Simulation summary

crystal	symmetry	system	functional	remark	result
indium gallium zinc oxide	P2/m, #10	complex of Hf at the In position and Li at the Zn position, ordered cations, ground-state configuration in each charge state	r2SCAN meta-GGA	not checked against measurements	relaxation volume (charge 0) -4.2 Å³; slope of the formation energy with tensile biaxial strain in the (001) plane (charge 0) 12 meV/%; slope of the formation energy with tensile strain under uniaxial stress along [100] (charge 0) -10 meV/%
amorphous SiO2 surface with 4.1 OH groups per nm²	-	band of the symmetric N-C stretch of CH3 bonded to N (mixed with the rock of CH3 bonded to N; 2 modes per cell) at the reacting site before the step O-H* + O-Hf(C5H5)(NMe2)2* → (O)2Hf(C5H5)(NMe2)* + HNMe2 (earlier: HfCp(NMe2)3 binds at O-H and loses NMe2 as HNMe2), 1.5 nm² supercell	GGA-PBEsol	not checked against measurements; one small patch, and a learned potential made the glass; rough, from few k-points	infrared intensity (per cell, summed over both in-plane directions) 440 km/mol